DFT results

crystal  space group  case  functional  computed bandgap energy [eV]
Pt8Ag  I4/mmm  keeping the Pt8Cu lattice  DFT-r2SCAN  0.0